DFT results

* triclinic ordered Sc0.5Al1.5BN3 (P1): PBEsol hole eff. mass (directional harmonic avg.) 0.767 m_e